Within TASK, an O vacancy in the near-interface region of amorphous Al2O3 on (001)-oriented bixbyite In2O3 (depth in a-Al2O3 = 0.1 Å, relative to interface 1) (remark: one site in one model; a nearby site is lower; a lower state of another sort isn't counted; includes a wider rearrangement of the stack; a lower structure may be missing; the same calculation in HSE06 missed its lab check) is found to have a +2/0 transition level above the VBM of bixbyite In2O3 of 2.04 eV.